Calculated properties

Within DFT (PBEsol), HfSnO4 [Imma] is found to have an energy of formation of -2.40 eV/atom.